First-principles data

According to harmonic transition-state theory on optB88-vdW//rev-vdW-DF2, the reaction hfac* + N2H4* → Hhfac* + NH2NH* on Rh(100) (Hhfac: hexafluoroacetylacetone (enol), hfac: hexafluoroacetylacetonate) (remark: the same calculation in rev-vdW-DF2 missed its lab check on barriers; a lower minimum lies just before the saddle) has a log10 k<sub>fwd</sub> (s⁻¹ per site, unit coverages) at 200 °C of 12.0, a log10 k<sub>fwd</sub> (s⁻¹ per site, unit coverages) at 300 °C of 12.0 and a log10 k<sub>fwd</sub> (s⁻¹ per site, unit coverages) at 400 °C of 12.1.

According to harmonic transition-state theory on RPBE//rev-vdW-DF2, the reaction HI* → H* + I* on Ru(0001) precovered with 1.3 dmbd per nm² (1.59 nm² cell, dmbd: 2,3-dimethylbutadiene) has a log10 of the forward rate coefficient in s⁻¹ at 200 °C of 10.7, a log10 of the forward rate coefficient in s⁻¹ at 300 °C of 11.1, a log10 of the forward rate coefficient in s⁻¹ at 400 °C of 11.4 and a log10 of the backward rate constant in site⁻¹ s⁻¹ at 300 °C and unit coverages of -8.0.

According to harmonic transition-state theory on rev-vdW-DF2, the reaction Ni(acac)* → Ni(CH3C(O)CHC(CH2)O)* + H* on Si-terminated NiSi2(111) (acac: acetylacetonate) (remark: this method missed its lab check on barriers; the barrier may be too low, as DFT didn't follow the whole path) has a log10 of the forward rate coefficient in s⁻¹ at 200 °C of 6.4, a log10 of the forward rate coefficient in s⁻¹ at 300 °C of 7.5, a log10 of the forward rate coefficient in s⁻¹ at 400 °C of 8.4 and a log10 of the backward rate constant in site⁻¹ s⁻¹ at 300 °C and unit coverages of 6.5.

At the harmonic transition-state theory on RPBE//rev-vdW-DF2 level, the reaction IrCl3* → IrCl2* + Cl* on Ir(111) precovered with 9.7 O per nm² (1.03 nm² cell) (remark: the layer rearranges into a higher form than its reference, and a lower one may exist; the search may have missed a lower arrangement of the layer; may be too fast, as any rise to the separated fragments isn't counted) shows a log10 of the forward rate coefficient in s⁻¹ at 200 °C of 8.3, a log10 of the forward rate coefficient in s⁻¹ at 300 °C of 9.2, a log10 of the forward rate coefficient in s⁻¹ at 400 °C of 9.9 and a decadic logarithm of the reactive sticking coefficient at 300 °C in the absence of blocking by the layer of -2.8.

At the harmonic transition-state theory on optB88-vdW//rev-vdW-DF2 level, decomposition of adsorbed CH<sub>3</sub>OH to adsorbed CH<sub>3</sub> and adsorbed OH on Mo(110) with 8.9 preadsorbed Cl atoms per nm² (A = 1.12 nm²) (remark: the same calculation in rev-vdW-DF2 missed its lab check on clean surfaces' barriers; the layer rearranges into a higher form than its reference, and a lower one may exist) shows a log10 of the forward rate coefficient in s⁻¹ at 200 °C of -4.8, a log10 of the forward rate coefficient in s⁻¹ at 300 °C of -2.0, a log10 of the forward rate coefficient in s⁻¹ at 400 °C of 0.0, a log10 of the backward rate constant in site⁻¹ s⁻¹ at 300 °C and unit coverages of -1.3 and a decadic logarithm of the reactive sticking coefficient at 300 °C in the absence of blocking by the layer of -14.5.

According to harmonic transition-state theory on RPBE//rev-vdW-DF2, the reaction SiClI* → SiI* + Cl* on Ni/Si-terminated NiSi(010) (axes b < a < c) has a log10 of the forward rate coefficient in s⁻¹ at 200 °C of 6.1, a log10 of the forward rate coefficient in s⁻¹ at 300 °C of 7.3, a log10 of the forward rate coefficient in s⁻¹ at 400 °C of 8.1 and a log10 of the backward rate constant in site⁻¹ s⁻¹ at 300 °C and unit coverages of 4.6.

According to harmonic transition-state theory on r²SCAN+rVV10//rev-vdW-DF2, the surface dissociation step CN(ad) → C(ad) + N(ad) on CoSi<sub>2</sub>(110), Co/Si termination (remark: the same calculation in rev-vdW-DF2 missed its lab check on barriers) has a log10 of the forward rate coefficient in s⁻¹ at 200 °C of -3.9, a log10 of the forward rate coefficient in s⁻¹ at 300 °C of -1.0, a log10 of the forward rate coefficient in s⁻¹ at 400 °C of 1.0 and a log10 of the backward rate constant in site⁻¹ s⁻¹ at 300 °C and unit coverages of 1.5.

At the harmonic transition-state theory on RPBE//rev-vdW-DF2 level, Ru(CO)<sub>5</sub>_ad → Ru(CO)<sub>4</sub>_ad + CO_ad on Ru-precovered RuAl(100) (Al-term., 22.3 Ru_ad/nm²) (A = 1.61 nm²) (remark: the program warned about an electronic state; an adsorbed state may be short-lived; it may split as it lands; the search may have missed a lower arrangement of the layer; no saddle was found on the path; may be too fast, as any rise to the separated fragments isn't counted) shows a log10 of the forward rate coefficient in s⁻¹ at 200 °C of 10.1, a log10 of the forward rate coefficient in s⁻¹ at 300 °C of 10.6 and a log10 of the forward rate coefficient in s⁻¹ at 400 °C of 11.0.

According to harmonic transition-state theory on optB88-vdW//rev-vdW-DF2, the reaction AlH(CH3)2* → AlH(CH3)* + CH3* on Al/Ni-terminated NiAl(110) precovered with 1.2 iPr-amd per nm² (1.64 nm² cell, iPr-amd: N,N'-diisopropylacetamidinate) (remark: the same calculation in rev-vdW-DF2 missed its lab check on clean surfaces' barriers) has a log10 of the forward rate coefficient in s⁻¹ at 200 °C of 6.7, a log10 of the forward rate coefficient in s⁻¹ at 300 °C of 7.6, a log10 of the forward rate coefficient in s⁻¹ at 400 °C of 8.3, a log10 of the backward rate constant in site⁻¹ s⁻¹ at 300 °C and unit coverages of 11.3 and a decadic logarithm of the reactive sticking coefficient at 300 °C in the absence of blocking by the layer of 0.0.

At the harmonic transition-state theory on r²SCAN+rVV10//rev-vdW-DF2 level, the reaction AlH2(hfac)* → AlH2* + hfac* on Al/Cu-terminated θ-CuAl2(101) (hfac: hexafluoroacetylacetonate) (remark: the same calculation in rev-vdW-DF2 missed its lab check on barriers; the saddle has no imaginary mode on a rigid slab; the surface itself rearranges; the barrier may be too low, as DFT didn't follow the whole path; DFT didn't follow the whole path) shows a log10 of the forward rate coefficient in s⁻¹ at 200 °C of -3.2, a log10 of the forward rate coefficient in s⁻¹ at 300 °C of -0.4, a log10 of the forward rate coefficient in s⁻¹ at 400 °C of 1.7 and a log10 of the reactive sticking coefficient at 300 °C of 0.0.

According to harmonic transition-state theory on rev-vdW-DF2, the step MoO<sub>2</sub>Cl<sub>2</sub>* + SiI<sub>3</sub>* → MoO<sub>2</sub>Cl* + SiClI<sub>3</sub>* on the Si-terminated (10-11) facet of hexagonal MoSi<sub>2</sub> (remark: this method missed its lab check on barriers; the surface itself rearranges; an adsorbate has partly split; a lower path, on which other bonds change too, may exist) has a log10 k<sub>fwd</sub> (s⁻¹ per site, unit coverages) at 200 °C of -11.4, a log10 k<sub>fwd</sub> (s⁻¹ per site, unit coverages) at 300 °C of -7.1 and a log10 k<sub>fwd</sub> (s⁻¹ per site, unit coverages) at 400 °C of -4.1.

At the harmonic transition-state theory on RPBE//rev-vdW-DF2 level, the reaction SiCl3OCH(CH3)2* → CH3CH(CH3)O* + SiCl3* on Si/Ti-terminated C54-TiSi2(131) (axes a < b < c) (remark: the path may rise further; a lower path, on which other bonds change too, may exist; only an estimate, as no saddle converged; further bonds break past the saddle; the reactant is unbound in this method, so this means little) shows a log10 of the forward rate coefficient in s⁻¹ at 200 °C of 2.0, a log10 of the forward rate coefficient in s⁻¹ at 300 °C of 3.7 and a log10 of the forward rate coefficient in s⁻¹ at 400 °C of 4.9.